{"formula": "TiVCu4In2", "sg": "P4/mmm, no. 123", "xc": "DFT-r2SCAN", "5s-projected electron count per In site in the occupied bands": 1.2, "normalized first moment of the occupied In 5s projected density of states about E_F [eV]": -7.07, "5p-projected electron count per In site in the occupied bands": 3.0, "normalized first moment of the occupied In 5p projected density of states about E_F [eV]": -3.63}
{"formula": "Ca2Bi2O7", "sg": "Imma", "xc": "DFT-r2SCAN", "6s-projected electron count per Bi site in the occupied bands": 1.0, "mean energy of the filled bismuth 6s states measured from the valence band edge [eV]": -8.54, "6p-projected electron count per Bi site in the occupied bands": 1.1, "mean energy of the filled bismuth 6p states measured from the valence band edge [eV]": -3.75, "2p-projected electron count per O site in the occupied bands": 5.1, "mean energy of the filled oxygen 2p states measured from the valence band edge [eV]": -1.72}
{"formula": "BaCaSe2", "sg": "P63/mmc, no. 194", "xc": "r2SCAN+rVV10", "5p-projected electron count per Ba site in the occupied bands": 6.0, "mean energy of the filled barium 5p states measured from the valence band edge [eV]": -12.44, "4p-projected electron count per Se site in the occupied bands": 5.4, "mean energy of the filled selenium 4p states measured from the valence band edge [eV]": -1.42}
{"formula": "C8H40N4O16P4", "sg": "P21/c, no. 14", "xc": "r2SCAN+rVV10", "2p-projected electron count per O site in the occupied bands": 5.0, "mean energy of the filled oxygen 2p states measured from the valence band edge [eV]": -2.50, "2p-projected electron count per N site in the occupied bands": 3.5, "mean energy of the filled nitrogen 2p states measured from the valence band edge [eV]": -6.11}
{"formula": "KAuI2Br2", "sg": "P21/c, no. 14", "xc": "r2SCAN+rVV10", "3p-projected electron count per K site in the occupied bands": 6.0, "mean energy of the filled potassium 3p states measured from the valence band edge [eV]": -12.78, "5d-projected electron count per Au site in the occupied bands": 9.3, "mean energy of the filled gold 5d states measured from the valence band edge [eV]": -4.03, "5p-projected electron count per I site in the occupied bands": 5.3, "mean energy of the filled iodine 5p states measured from the valence band edge [eV]": -1.47}
{"formula": "Fe12SiB5", "sg": "Immm, no. 71", "xc": "DFT-r2SCAN", "3d-projected electron count per Fe site in the occupied bands": 6.8, "normalized first moment of the occupied Fe 3d projected density of states about E_F [eV]": -2.93, "3p-projected electron count per Si site in the occupied bands": 3.2, "normalized first moment of the occupied Si 3p projected density of states about E_F [eV]": -4.88, "2p-projected electron count per B site in the occupied bands": 2.8, "normalized first moment of the occupied B 2p projected density of states about E_F [eV]": -5.02}
{"formula": "K3Mn4F12", "sg": "Im-3m, no. 229", "xc": "r2SCAN+U", "3p-projected electron count per K site in the occupied bands": 6.0, "normalized first moment of the occupied K 3p projected density of states about E_F [eV]": -12.92, "3d-projected electron count per Mn site in the occupied bands": 5.0, "normalized first moment of the occupied Mn 3d projected density of states about E_F [eV]": -3.07, "2p-projected electron count per F site in the occupied bands": 5.7, "normalized first moment of the occupied F 2p projected density of states about E_F [eV]": -4.94}
{"formula": "Sb3SeBr4Cl3", "sg": "P3m1, no. 156", "xc": "r2SCAN+rVV10", "5s-projected electron count per Sb site in the occupied bands": 2.0, "mean energy of the filled antimony 5s states measured from the valence band edge [eV]": -7.63, "5p-projected electron count per Sb site in the occupied bands": 2.1, "4p-projected electron count per Se site in the occupied bands": 4.4, "mean energy of the filled selenium 4p states measured from the valence band edge [eV]": -2.19, "4p-projected electron count per Br site in the occupied bands": 5.3}
{"formula": "TiRh6Al5", "sg": "Cmmm, no. 65", "xc": "DFT-r2SCAN", "3d-projected electron count per Ti site in the occupied bands": 2.7, "normalized first moment of the occupied Ti 3d projected density of states about E_F [eV]": -3.46, "4d-projected electron count per Rh site in the occupied bands": 8.5, "normalized first moment of the occupied Rh 4d projected density of states about E_F [eV]": -3.67, "3p-projected electron count per Al site in the occupied bands": 2.1, "normalized first moment of the occupied Al 3p projected density of states about E_F [eV]": -4.73}
{"formula": "MgIn3Sn", "sg": "P21/c, no. 14", "xc": "DFT-r2SCAN", "5s-projected electron count per In site in the occupied bands": 1.3, "normalized first moment of the occupied In 5s projected density of states about E_F [eV]": -4.98, "5p-projected electron count per In site in the occupied bands": 2.0, "normalized first moment of the occupied In 5p projected density of states about E_F [eV]": -3.41, "5s-projected electron count per Sn site in the occupied bands": 1.6, "normalized first moment of the occupied Sn 5s projected density of states about E_F [eV]": -6.77}
{"formula": "FeInO", "sg": "P4/mmm, no. 123", "xc": "r2SCAN+rVV10", "2p-projected electron count per O site in the occupied bands": 5.1, "normalized first moment of the occupied O 2p projected density of states about E_F [eV]": -5.41}
{"formula": "Ba2CuO2Cl", "sg": "R-3m", "xc": "DFT-r2SCAN", "5p-projected electron count per Ba site in the occupied bands": 5.9, "mean energy of the filled barium 5p states measured from the valence band edge [eV]": -11.90, "3d-projected electron count per Cu site in the occupied bands": 9.5, "mean energy of the filled copper 3d states measured from the valence band edge [eV]": -1.35, "2p-projected electron count per O site in the occupied bands": 5.3, "mean energy of the filled oxygen 2p states measured from the valence band edge [eV]": -2.51}
{"formula": "Sc3SiTe2", "sg": "C2/m, no. 12", "xc": "DFT-r2SCAN", "5p-projected electron count per Te site in the occupied bands": 4.7, "normalized first moment of the occupied Te 5p projected density of states about E_F [eV]": -4.01}
{"formula": "Hg3Se2S", "sg": "Cc", "xc": "r2SCAN+rVV10", "5d-projected electron count per Hg site in the occupied bands": 10, "normalized first moment of the occupied Hg 5d projected density of states about E_F [eV]": -6.66, "4p-projected electron count per Se site in the occupied bands": 5.0, "normalized first moment of the occupied Se 4p projected density of states about E_F [eV]": -2.58, "3p-projected electron count per S site in the occupied bands": 5.0, "normalized first moment of the occupied S 3p projected density of states about E_F [eV]": -3.01}
{"formula": "C12H18NiO4", "sg": "P-1, no. 2", "xc": "r2SCAN+rVV10", "3d-projected electron count per Ni site in the occupied bands": 8.4, "mean energy of the filled nickel 3d states measured from the valence band edge [eV]": -1.21, "1s-projected electron count per H site in the occupied bands": 0.6, "mean energy of the filled hydrogen 1s states measured from the valence band edge [eV]": -5.84, "2p-projected electron count per C site in the occupied bands": 2.8, "mean energy of the filled carbon 2p states measured from the valence band edge [eV]": -5.89}
{"formula": "Y2Rh4ZnGa3", "sg": "P-4m2, no. 115", "xc": "DFT-r2SCAN", "4d-projected electron count per Y site in the occupied bands": 1.8, "normalized first moment of the occupied Y 4d projected density of states about E_F [eV]": -2.69, "4d-projected electron count per Rh site in the occupied bands": 8.5, "normalized first moment of the occupied Rh 4d projected density of states about E_F [eV]": -2.50, "3d-projected electron count per Zn site in the occupied bands": 9.9, "normalized first moment of the occupied Zn 3d projected density of states about E_F [eV]": -7.32}
{"formula": "Y3GaO", "sg": "Cmcm", "xc": "DFT-r2SCAN", "2p-projected electron count per O site in the occupied bands": 4.9, "normalized first moment of the occupied O 2p projected density of states about E_F [eV]": -5.78}
{"formula": "Sr3AsO", "sg": "Cmcm", "xc": "r2SCAN+rVV10", "4s-projected electron count per As site in the occupied bands": 1.8, "normalized first moment of the occupied As 4s projected density of states about E_F [eV]": -10.09, "4p-projected electron count per As site in the occupied bands": 4.9, "normalized first moment of the occupied As 4p projected density of states about E_F [eV]": -2.03, "2p-projected electron count per O site in the occupied bands": 5.4, "normalized first moment of the occupied O 2p projected density of states about E_F [eV]": -3.86}
{"formula": "SrPdAu", "sg": "Imma", "xc": "DFT-r2SCAN", "4d-projected electron count per Pd site in the occupied bands": 9.6, "normalized first moment of the occupied Pd 4d projected density of states about E_F [eV]": -2.75, "5d-projected electron count per Au site in the occupied bands": 9.8, "normalized first moment of the occupied Au 5d projected density of states about E_F [eV]": -4.91}
{"formula": "CdPt(PO4)2", "sg": "C2/m, no. 12", "xc": "DFT-r2SCAN", "2p-projected electron count per O site in the occupied bands": 5.0, "mean energy of the filled oxygen 2p states measured from the valence band edge [eV]": -3.84}
{"formula": "Li3TiF8", "sg": "Cmcm, no. 63", "xc": "DFT-r2SCAN", "3d-projected electron count per Ti site in the occupied bands": 1.7, "mean energy of the filled titanium 3d states measured from the valence band edge [eV]": -2.73, "2p-projected electron count per F site in the occupied bands": 5.6, "mean energy of the filled fluorine 2p states measured from the valence band edge [eV]": -1.46}
{"formula": "V2H", "sg": "C2/m", "xc": "DFT-r2SCAN", "3d-projected electron count per V site in the occupied bands": 4.0, "normalized first moment of the occupied V 3d projected density of states about E_F [eV]": -1.50, "1s-projected electron count per H site in the occupied bands": 1.2, "normalized first moment of the occupied H 1s projected density of states about E_F [eV]": -7.18}
{"formula": "BaPdTe", "sg": "P63/mmc, no. 194", "xc": "r2SCAN+rVV10", "5p-projected electron count per Ba site in the occupied bands": 6.0, "mean energy of the filled barium 5p states measured from the valence band edge [eV]": -14.23, "4d-projected electron count per Pd site in the occupied bands": 9.6, "mean energy of the filled palladium 4d states measured from the valence band edge [eV]": -2.92, "5s-projected electron count per Te site in the occupied bands": 1.8, "mean energy of the filled tellurium 5s states measured from the valence band edge [eV]": -12.07}
{"formula": "BiCo2BP2O10", "sg": "P21/m, no. 11", "xc": "r2SCAN+U", "2p-projected electron count per B site in the occupied bands": 1.0, "mean energy of the filled boron 2p states measured from the valence band edge [eV]": -6.54, "3p-projected electron count per P site in the occupied bands": 1.1, "mean energy of the filled phosphorus 3p states measured from the valence band edge [eV]": -6.10, "2p-projected electron count per O site in the occupied bands": 5.1, "mean energy of the filled oxygen 2p states measured from the valence band edge [eV]": -3.73}